First-principles data

RPBE run on Al_Mo at the coincidence interface of tetragonal MoSi2(110) with elemental Ti(0001), one solute atom per 0.71 nm², matched at 4:9 surface cells, rotated by 0.1°, Ti strained by 2.8% and 2.5% (remark: not checked against measurements; an idealized interface, with no sites tried inside the Ti) finished: energy change on moving the solute from a substitutional site in bulk MoSi2 to the most stable segregation site = -2.26 eV
RPBE run on P-on-Mo substitution at the tetragonal-MoSi2(110)/TiN(001) coincidence interface, one solute atom per 1.06 nm², matched at 6:12 surface cells, rotated by 1.7°, TiN strained by 2.7% and -3.8% (remark: not checked against measurements; an idealized interface, with no sites tried inside the TiN; the solute relaxes over 1 Å off that site) finished: energy change on moving the solute from a substitutional site in bulk MoSi2 to the most stable segregation site = -3.46 eV
DFT-r2SCAN run on substitutional Sb on the Si sublattice at the metastable tetragonal MoSi2(110)/O-terminated α-quartz SiO2(0001) coincidence interface, substituting for Si 0.7 Å from the interface plane, one solute atom per 1.59 nm², matched at 9:7 surface cells, rotated by 19°, SiO2 strained by 4.4% and 4% (remark: not checked against measurements; an idealized interface, with no sites tried inside the SiO2; the partner has distorted; the clean interface may be only metastable; the host has moments that may be an artifact; the solute relaxes over 1 Å off that site) finished: E_seg vs. substitutional solute in bulk MoSi2 (E_seg < 0: segregation favored) = -1.87 eV
DFT-r2SCAN run on P substituting for Si at the (114)[1-10] symmetric tilt grain boundary in C11b MoSi2, one solute atom per 0.81 nm² (remark: not checked against measurements) finished: energy change on moving the solute from a substitutional site in bulk MoSi2 to the most stable segregation site = -0.39 eV
DFT-r2SCAN run on S substituting for Si at the coincidence interface of tetragonal MoSi2(110) with N-terminated wurtzite AlN(000-1), substituting for Si 0.8 Å from the interface plane, one solute atom per 0.71 nm², matched at 4:9 surface cells, rotated by 0.1°, AlN strained by -2.8% and -3.1% (remark: not checked against measurements; an idealized interface, with no sites tried inside the AlN) finished: E_seg vs. substitutional solute in bulk MoSi2 (E_seg < 0: segregation favored) = -1.20 eV